First-principles data

harmonic transition-state theory on RPBE//rev-vdW-DF2 gives the reaction CH3CHC* → CH2CHC* + H* on Mo/N-terminated β-Mo2N(001) a log10(kf/s⁻¹) at 200 °C of 3.5, a log10(kf/s⁻¹) at 300 °C of 5.1 and a log10(kf/s⁻¹) at 400 °C of 6.3.
harmonic transition-state theory on rev-vdW-DF2 predicts that SiI2OCH(CH3)2(ads) → CH3CH(CH3)O(ads) + SiI2(ads) on C49-TiSi2(021) (Si termination, a < c < b) (remark: this method missed its lab check on barriers) has a log10(kf/s⁻¹) at 200 °C of 9.9, a log10(kf/s⁻¹) at 300 °C of 10.3 and a log10(kf/s⁻¹) at 400 °C of 10.7.
harmonic transition-state theory on r²SCAN+rVV10//rev-vdW-DF2 gives the reaction TaNBr* + H* → TaN* + HBr* on N-terminated ε-TaN(10-11) (remark: the same calculation in rev-vdW-DF2 missed its lab check on barriers; probably too high; only an estimate, as no saddle converged) a common logarithm of the rate constant of the forward reaction in s⁻¹ per site, at 200 °C and unit coverages of -21.8, a common logarithm of the rate constant of the forward reaction in s⁻¹ per site, at 300 °C and unit coverages of -15.5, a common logarithm of the rate constant of the forward reaction in s⁻¹ per site, at 400 °C and unit coverages of -11.1 and a base-10 logarithm of the per-site reverse rate constant in s⁻¹ at 300 °C and unit coverages of 10.1.
harmonic transition-state theory on RPBE//rev-vdW-DF2 predicts that the reaction CH3N(C)CH2CH2N* → CH3NCH2CH2N* + C* on Al/Ni-terminated NiAl(110) has a log10(kf/s⁻¹) at 200 °C of -0.6, a log10(kf/s⁻¹) at 300 °C of 1.7, a log10(kf/s⁻¹) at 400 °C of 3.3 and a base-10 logarithm of the per-site reverse rate constant in s⁻¹ at 300 °C and unit coverages of 4.9.
harmonic transition-state theory on optB88-vdW//rev-vdW-DF2 gives *HfHNCl → *HfHN + *Cl on the Hf/N-terminated HfN(100) facet (remark: the same calculation in rev-vdW-DF2 missed its lab check on barriers; the program warned about an electronic state) a log10(kf/s⁻¹) at 200 °C of 4.2, a log10(kf/s⁻¹) at 300 °C of 5.7, a log10(kf/s⁻¹) at 400 °C of 6.8 and a base-10 logarithm of the per-site reverse rate constant in s⁻¹ at 300 °C and unit coverages of 9.5.
harmonic transition-state theory on r²SCAN+rVV10//rev-vdW-DF2 gives the elementary step Mo(C2H4)F5* + * → MoF5* + C2H4* on Mo(110) (remark: the same calculation in rev-vdW-DF2 missed its lab check on barriers) a log10(kf/s⁻¹) at 200 °C of 12.5, a log10(kf/s⁻¹) at 300 °C of 12.5, a log10(kf/s⁻¹) at 400 °C of 12.6 and a base-10 logarithm of the per-site reverse rate constant in s⁻¹ at 300 °C and unit coverages of -1.2.
harmonic transition-state theory on RPBE//rev-vdW-DF2 predicts that the dissociation of adsorbed SiH4 to adsorbed SiH3 and H on Rh(111) with 1.3 preadsorbed acetylacetonate ligands per nm² (1.57 nm² cell, acac: acetylacetonate) (remark: it may split as it lands; the path may rise further; only an estimate, as no saddle converged; further bonds break past the saddle; the reactant is unbound in this method, so this means little) has a log10(kf/s⁻¹) at 200 °C of 12.3, a log10(kf/s⁻¹) at 300 °C of 12.3 and a log10(kf/s⁻¹) at 400 °C of 12.3.
harmonic transition-state theory on RPBE//rev-vdW-DF2 predicts that dissociation of adsorbed AlHF2 into AlHF* and F* on Al-terminated Al3Ti(110) has a log10(kf/s⁻¹) at 200 °C of 7.1, a log10(kf/s⁻¹) at 300 °C of 8.2, a log10(kf/s⁻¹) at 400 °C of 8.9, a base-10 logarithm of the per-site reverse rate constant in s⁻¹ at 300 °C and unit coverages of 11.7 and a log10 of the reaction probability per incident gas molecule at 300 °C of 0.0.
harmonic transition-state theory on optB88-vdW//rev-vdW-DF2 gives the Langmuir–Hinshelwood step MoF6* + H* → MoF5* + HF* on the Si-terminated (10-11) plane of hexagonal-phase MoSi2 (remark: the same calculation in rev-vdW-DF2 missed its lab check on barriers; the surface itself rearranges; only an estimate, as no saddle converged) a common logarithm of the rate constant of the forward reaction in s⁻¹ per site, at 200 °C and unit coverages of -3.0, a common logarithm of the rate constant of the forward reaction in s⁻¹ per site, at 300 °C and unit coverages of -0.1, a common logarithm of the rate constant of the forward reaction in s⁻¹ per site, at 400 °C and unit coverages of 1.9 and a base-10 logarithm of the per-site reverse rate constant in s⁻¹ at 300 °C and unit coverages of 6.2.
harmonic transition-state theory on r²SCAN+rVV10//rev-vdW-DF2 gives the O-transfer step from adsorbed NC(O)O to the Cu(111) surface, NC(O)O* → NCO* + O* (remark: the same calculation in rev-vdW-DF2 missed its lab check on barriers) a log10(kf/s⁻¹) at 200 °C of 11.6, a log10(kf/s⁻¹) at 300 °C of 11.8, a log10(kf/s⁻¹) at 400 °C of 12.0 and a base-10 logarithm of the per-site reverse rate constant in s⁻¹ at 300 °C and unit coverages of 2.1.
harmonic transition-state theory on r²SCAN+rVV10//rev-vdW-DF2 gives the decomposition COH* → CO* + H* over Si-terminated IrSi(011), indexed with b < a < c (remark: the same calculation in rev-vdW-DF2 missed its lab check on barriers) a log10(kf/s⁻¹) at 200 °C of 9.0, a log10(kf/s⁻¹) at 300 °C of 9.7, a log10(kf/s⁻¹) at 400 °C of 10.2 and a base-10 logarithm of the per-site reverse rate constant in s⁻¹ at 300 °C and unit coverages of -2.0.
harmonic transition-state theory on optB88-vdW//rev-vdW-DF2 gives the reaction Ir(acac)3* → Ir(acac)2* + acac* on Ir(111) precovered with 3.7 NH per nm² (1.61 nm² cell, acac: acetylacetonate) (remark: the same calculation in rev-vdW-DF2 missed its lab check on clean surfaces' barriers; the search may have missed a lower arrangement of the layer; may be too fast, as any rise to the separated fragments isn't counted) a log10(kf/s⁻¹) at 200 °C of -7.1, a log10(kf/s⁻¹) at 300 °C of -4.2, a log10(kf/s⁻¹) at 400 °C of -2.0 and a log10 of the probability of reaction per impinging gas molecule at 300 °C, provided the layer does not block it of -10.8.